Calculated properties

Q: What does DFT-r2SCAN give for the (112) surface of Cu2O (I41/amd) (ending in Cu over O)?
A: The position of filled surface states above the valence band edge is 0.12 eV and the direction-averaged surface stress (tensile positive) is 0.9 N/m.

Q: What does r²SCAN+rVV10 give for Cl₃MgRb(101̄2) (P6₃/mmc, hexagonal) (top layer half a layer of Cl, then Mg)?
A: The calculated forbidden gap width at the crystal surface is 5.82 eV.

Q: What does r²SCAN with HSE06 band edges give for the Si vacancy (VSi) in La₂O₄SeSi (Pbcm, orthorhombic) (remark: further charges may be stable)?
A: The full width at half maximum of the emission band at room temperature for electron capture at charge -3 is 0.53 eV.

Q: What does DFT-HSE06 give for CuK₂N₆O₁₂Sr(010) (Fmmm, orthorhombic) (top layer 2 O, then SrCuN₄O₄, from the bulk band edges)?
A: The ionisation energy is 6.60 eV.

Task: estimate the r²SCAN with HSE06 band edges result for a vanadium atom occupying a Ho lattice site in CHo₂N₆Si₄ (P2₁/c, monoclinic) (site 4e at 0.16 0.09 0.42).
Answer: ZPL energy for hole capture by the -1 charge state 2.36 eV, relaxation energy for hole capture in charge state -1 0.72 eV, mean phonon energy ħω for hole capture at q = -1 68 meV, lower bound on the Huang–Rhys factor S for hole capture in charge state -1 10.5, classical hole capture barrier from the configuration coordinate diagram (initial charge -1) 0.94 eV and Eem (radiative h⁺ capture, initial charge -1) 1.64 eV

Task: estimate the DFT-HSE06 result for a Li atom occupying a Si lattice site (LiSi) in α-N₄Si₃ (site 6c at 0.08 0.51 0).
Answer: (0/1-) thermodynamic transition level above the valence band edge 0.99 eV, (0/1-) thermodynamic transition level below the conduction band edge 5.15 eV, (1-/3-) thermodynamic transition level above the valence band edge 2.70 eV and (1-/3-) thermodynamic transition level below the conduction band edge 3.44 eV

Q: What does r²SCAN with HSE06 band edges give for O vacancy in Ba3CdTa2O9 (P-3m1) (site 6i at 0.18 0.82 0.69, in the growth that favours it most) (remark: further charges may be stable)?
A: The defect formation energy at mid-gap is 0.30 eV.

Q: What does DFT-HSE06 give for the Fe–S complex (FeGa–SN) in alpha-GaN?
A: The (1+/0) thermodynamic transition level above the valence band edge is 1.88 eV and the (1+/0) thermodynamic transition level below the conduction band edge is 1.32 eV.

Task: estimate the DFT-HSE06 result for the N–Ta complex (NO–TaZr) in monoclinic O₂Zr (P2₁/c, monoclinic) (remark: N_O–Ta_Zr(+6) may not be converged).
Answer: binding energy Eb (energy cost of separating the pair) for N_O••••• + Ta_Zr• -> (N_O-Ta_Zr)•••••• -1.12 eV

Q: What does r²SCAN+rVV10 with HSE06 band edges give for interstitial H in Rb2Pd3Se4 (Fddd)?
A: The (1+/0) thermodynamic transition level above the valence band edge is 0.90 eV and the (1+/0) thermodynamic transition level below the conduction band edge is 0.73 eV.

Q: What does r²SCAN+U give for Al₂FeO₄(110) (I4₁/amd, tetragonal) (top layer half a layer of Fe, then 2 O)?
A: The magnetic moment within the atomic spheres of the uppermost Fe atoms is 3.23 μB.

Task: estimate the r²SCAN+rVV10 with HSE06 band edges result for Sc vacancy in BaCuScTe2Se (Cmcm) (in the growth that favours it most) (remark: further charges may be stable).
Answer: defect formation energy at mid-gap 1.49 eV

Q: What does DFT-r2SCAN give for a dilute V solute in ThCr2Si2-type BaRu2As2 (I4/mmm) (remark: it replaces Ru)?
A: The enthalpy of dissolution per solute atom at saturation is 0.58 eV, the solute misfit volume is 1.4 Å³ per solute atom and the solute magnetic moment is 1.9 μB.

Task: estimate the r²SCAN+rVV10 with HSE06 band edges result for In on the Al site (InAl) in ordered In₀.₅Al₀.₅Sb (R3m, rhombohedral) (in the growth that favours it most).
Answer: defect formation energy at mid-gap -0.10 eV

Q: What does DFT-r2SCAN give for Au₂Ga₂MgSr(0001) (P3̄m1, trigonal) (top layer half a layer of Sr, then Ga)?
A: The work function is 2.18 eV.

Q: What does DFT-r2SCAN give for the (11-20) surface of Sr4PtO6 (R-3c) (ending in 2 Sr over 2 O)?
A: The unoccupied surface-state position below the conduction band edge is 0.16 eV and the direction-averaged surface stress (tensile positive) is 0.6 N/m.

Q: What does DFT-r2SCAN give for Heusler AlMnNi₂(110) (top layer AlMnNi2, then AlMnNi2)?
A: The magnetic moment within the atomic spheres of the uppermost Ni atoms is 0.48 μB and the magnetic moment within the atomic spheres of the uppermost Mn atoms is 3.95 μB.

Task: estimate the r²SCAN with HSE06 band edges result for S vacancy in Cu2MgSnS4 (I-42m) (in the growth that favours it most) (remark: further charges may be stable).
Answer: defect formation energy at mid-gap 1.22 eV

Q: What does r²SCAN with HSE06 band edges give for the Os vacancy (VOs) in OsTe₂ (Pnnm, orthorhombic) (in the growth that favours it most) (remark: further charges may be stable)?
A: The formation energy E_f of the defect with charge +3 for a Fermi level at the top of the valence band is 1.54 eV, the formation energy E_f of the defect with charge +1 for a Fermi level at the top of the valence band is 1.16 eV, the formation energy E_f of the defect with charge 0 for a Fermi level at the top of the valence band is 1.14 eV, the formation energy E_f of the defect with charge -1 for a Fermi level at the top of the valence band is 1.63 eV and the formation energy E_f of the defect with charge -2 for a Fermi level at the top of the valence band is 2.32 eV.

Q: What does DFT-HSE06 give for the S vacancy (VS) in P₂S₆Zr (P4₂/m, tetragonal) (site 4j at 0.18 0.84 0) (remark: From another starting structure this defect rearranged the whole cell, so a lower form exists, its energies are upper limits, and its levels may be wrong)?
A: The (1+/0) thermodynamic transition level above the valence band edge is 0.36 eV and the (1+/0) thermodynamic transition level below the conduction band edge is 2.15 eV.

Task: estimate the DFT-r2SCAN result for Fe as a dilute alloying solute in BPd₃ (Pnma, orthorhombic) (remark: it replaces Pd; with a chemical potential of -0.23 eV for the replaced atom).
Answer: heat of solution ΔH_sol from the pure element 0.35 eV

Q: What does r²SCAN+rVV10 give for Ag₂InS₄Sn(110) (Pmn2₁, orthorhombic) (top layer InS, then S)?
A: The vertical relaxation of surface sulfur (negative towards the centre of the slab) is -0.15 Å and the vertical relaxation of surface indium (negative towards the centre of the slab) is 0.67 Å.

Q: What does r²SCAN+rVV10 with HSE06 band edges give for Ca on the Zn site (CaZn) in CaSb₂Zn₂ (P3̄m1, trigonal) (in the growth that favours it most)?
A: The defect formation energy at mid-gap is 1.08 eV.

Task: estimate the DFT-r2SCAN result for GdO₂(111̄) (C2/m, monoclinic) (top layer O, then O and Gd).
Answer: vertical relaxation of surface oxygen (negative towards the centre of the slab) -0.14 Å